First-principles data

hydroxylated (101) surface of α-cristobalite SiO$_2$, 4.9 OH nm⁻², all single silanols, reaction O-Ta(NMe2)4* + H → O-Ta(NMe2)3* + HNMe2 (ligand's removal by a hydrogen atom; following O-H* + Ta(NMe2)5 → O-Ta(NMe2)4* + HNMe2; the grafted Ta is bonded to one O of the surface), 1.63 nm² cell | rev-vdW-DF2//r2SCAN+rVV10 (remark: not checked against measurements; other bonds change too) | E$_a$,rev (from adsorbed products): 1.23 eV | overall barrier height, largest energy difference between any state and a later, higher one, counting desorption: 0.76 eV
stepped Si(001)-(2×1) with nonrebonded SB steps, H-terminated except at the reaction site, reaction SiH2Cl* + H* → SiH2* + HCl(g) (elimination from an adsorbed fragment; the group's Cl leaves with the other site's H) at two neighbouring atoms of a step's edge (Si-SiH2Cl and Si-H), 4.73 nm² cell | rev-vdW-DF2//r2SCAN+rVV10 (remark: not checked against measurements; a lower path may exist; the path's product lies well above the lowest) | E$_a$,rev (from adsorbed products): 0.04 eV | overall barrier height, largest energy difference between any state and a later, higher one, counting desorption: 3.01 eV